Calculated properties

BuPO3H2 adsorbed on dried amorphous SiO2, with strained, exposed Si and 1.4 free OH per nm², 0.69 intact molecules per nm² | r²SCAN+rVV10 (remark: one small patch, and a learned potential made the glass; the surface is metastable, as it has a lower form; at best metastable, as a reacted form is lower in r2SCAN+rVV10) | shortest bond from adsorbate O to surface Si 1.74 Å | shortest hydrogen bond (O-H···O, from the adsorbate's H to the acceptor) 1.52 Å | largest change in O-H bond length on adsorption 0.078 Å | largest change in P-O bond length on adsorption 0.067 Å | largest change in P-C bond length on adsorption -0.022 Å
CH₃OH on Ni/Si-terminated NiSi(111) | rev-vdW-DF2 | shortest bond from adsorbate O to surface Si 1.92 Å | longest C-H bond length within the adsorbate 1.10 Å | C-O bond length within the adsorbate 1.47 Å | O-H bond length within the adsorbate 0.99 Å
atomic O adsorbed on bare CoSi2(111), ending in a Si-Co-Si trilayer, surface coverage 0.91 /nm² | RPBE (remark: a bond of the surface opens) | shortest bond from adsorbate O to surface Si 1.74 Å
O₂ adsorbed on tetragonal MoSi₂(110) with mixed Mo/Si termination | rev-vdW-DF2 (remark: some starts fell apart, so it may be short-lived) | shortest bond from adsorbate O to surface Si 1.76 Å | shortest bond from adsorbate O to surface Mo 1.98 Å | O-O bond length within the adsorbate 1.45 Å
RuO₄ adsorbed on Si(111)-(1×1)-H with monolayer H termination of the top Si atoms, 0.87 intact molecules per nm² | r²SCAN+rVV10 (remark: at best metastable, as a reacted form is lower in r2SCAN+rVV10; a bond of the surface opens) | shortest bond from adsorbate O to surface Si 1.70 Å | largest change in Ru-O bond length on adsorption 0.219 Å